First-principles data

Formula & Functional & Remark & Density of the dielectric [g/cc] & Relative permittivity of the insulating film at optical frequencies \\
\hline
a-Dy₀.₈Al₀.₂O₁.₀₉N₀.₂₇–InGaAs₂ interface & r2SCAN & a learned potential made the glass; this method failed its lab check & 7.362 & 4.083 \\
a-Zr₀.₆Hf₀.₄O₂–SiGe interface & r2SCAN & a learned potential made the glass; this method failed its lab check & 6.857 & 4.459 \\
amorphous Si0.9La0.1O1.42N0.35 on GaAs & r2SCAN & a learned potential made the glass; this method failed its lab check & 2.779 & 2.592 \\
a-Zr₀.₈La₀.₂O₁.₉–single-layer WSe₂ interface & r2SCAN & a learned potential made the glass; this method failed its lab check & 5.464 & 4.407 \\
amorphous Zn0.6Sc0.4O1.03N0.11 on GaN & r2SCAN & a learned potential made the glass & 4.645 & 4.348 \\
a-Mg₀.₈La₀.₂O₁.₁–GaN interface & r2SCAN & a learned potential made the glass & 3.925 & 3.282 \\
a-Hf₀.₇Sn₀.₃O₂–Si interface & r2SCAN & a learned potential made the glass; this method failed its lab check & 7.950 & 3.957 \\
a-Hf₀.₇Al₀.₃O₁.₈₅–GaAs interface & r2SCAN & a learned potential made the glass; this method failed its lab check & 7.587 & 3.760 \\
a-Hf₀.₅Zr₀.₅O₁.₇₁N₀.₁₉–Si interface & r2SCAN & a learned potential made the glass; this method failed its lab check & 7.264 & 4.635 \\
amorphous Si0.9Be0.1O1.9 on Si & r2SCAN & a learned potential made the glass; this method failed its lab check & 2.239 & 2.160 \\
a-Ga₀.₆Zr₀.₄O₁.₇–GaN interface & r2SCAN & a learned potential made the glass & 5.076 & 3.842 \\
a-Ba₀.₆Hf₀.₄O₁.₄–GaN interface & r2SCAN & a learned potential made the glass & 6.249 & 3.416 \\